DFT results

According to SevenNet-l3i5 (machine-learned potential), ordered Si₀.₅Sn₀.₅ in Cm, monoclinic (-2% uniaxial strain along [010]) has an E(ε) − E(0) of 2.393 meV atom⁻¹ and an axial stress under uniaxial loading (tensile positive) of -1.406 GPa.
According to SevenNet-l3i5 (machine-learned potential), CaMnSe₃ in I4/m, tetragonal (+1.5% biaxial strain in the (110) plane) (remark: not the ground state; doubtful) has an E(ε) − E(0) of 3.057 meV atom⁻¹ and a ⟨σ∥⟩ (tension positive) of 1.397 GPa.
At the EDIP (force field) level, 8H-carborundum (+3% biaxial strain in the (10-10) plane, other dimensions held) shows an E(ε) − E(0) of 31.93 meV atom⁻¹ and a ⟨σ∥⟩ (tension positive) of 15.85 GPa.
At the Stillinger-Weber (force field) level, Cd2SeTe in R3m (-1% biaxial strain in the (0001) plane) shows an E(ε) − E(0) of 1.828 meV atom⁻¹ and a ⟨σ∥⟩ (tension positive) of -0.979 GPa.
According to DFT (PBE), ordered W₀.₅Mo₀.₅ in Cmmm, orthorhombic (-1% biaxial strain in the (001) plane) has an E(ε) − E(0) of 4.809 meV atom⁻¹ and a ⟨σ∥⟩ (tension positive) of -4.802 GPa.
According to r2SCAN+rVV10, ScGeSbTe4 in R3m (+2% biaxial strain in the (0001) plane, other dimensions held) has an E(ε) − E(0) of 6.829 meV atom⁻¹ and a ⟨σ∥⟩ (tension positive) of 1.781 GPa.
At the MACE-MPA-0 (machine-learned potential) level, Al3NP2 in C222 (-2% uniaxial strain along [100]) shows an E(ε) − E(0) of 1.513 meV atom⁻¹ and an axial stress under uniaxial loading (tensile positive) of -1.440 GPa.
At the PW91 level, InAlPAs in Pmm2 (+1.5% biaxial strain in the (001) plane, other dimensions held) shows an E(ε) − E(0) of 4.538 meV atom⁻¹ and a ⟨σ∥⟩ (tension positive) of 2.062 GPa.